{"formula": "Al3BiTe6", "sg": "C2/m", "xc": "r²SCAN+rVV10", "mass density [g/cm³]": 5.27, "energy above the lowest-energy combination of other phases [meV per atom]": 55, "cohesive energy E_c [eV/atom]": 3.29}
{"formula": "TaHfN2", "sg": "P63/mmc", "xc": "r2SCAN meta-GGA", "mass density [g/cm³]": 14.56, "energy above the lowest-energy combination of other phases [meV per atom]": 171, "cohesive energy E_c [eV/atom]": 7.44, "density of states at the Fermi energy [per eV per atom]": 0.45}
{"formula": "Si31P2Se31S32", "sg": "P1", "xc": "vdW-DF3-opt2", "mass density [g/cm³]": 3.13, "energy above the lowest-energy combination of other phases [meV per atom]": 30}
{"formula": "SbSiTe3", "sg": "R-3", "xc": "r²SCAN+rVV10", "mass density [g/cm³]": 5.46, "energy above the lowest-energy combination of other phases [meV per atom]": -25, "cohesive energy E_c [eV/atom]": 3.16}